DFT results

- B2 RuTi [Pm$\bar{3}$m], uranium dissolved at low concentration: DFT (r2SCAN) enthalpy of dissolution per U atom 0.81 eV, heat of solution of uranium at its solubility limit 1.48 eV, volume change per U solute atom 9.3 Å3, binding energy of the uranium–vacancy complex 0.87 eV